First-principles data

## Cu1 Lu1 Pb1 S1 Se2 [Pnma]
DFT-r2SCAN results
ε_s: 19.9

## LaMg2I7 [Cmcm]
derived from a calculation of effective masses (r²SCAN on HSE06+D3's structure, without spin-orbit coupling) results
minimum in-plane m_e* (r2SCAN): 0.66 mₑ
ratio of maximum to minimum in-plane electron effective mass in r2SCAN: 75.9

## Ga2 Ge1 S1 [I-42d]
DFT-HSE06 results
calculated E_g: 1.57 eV

## Co1 Li1 S2 [P-3m1], temperature: 300, bands: hse06, carriers: holes, doping: 19
r²SCAN's bands fitted to HSE06's (with spin-orbit coupling) results
HSE06 band gap of the underlying bands, including spin–orbit coupling: 1.78 eV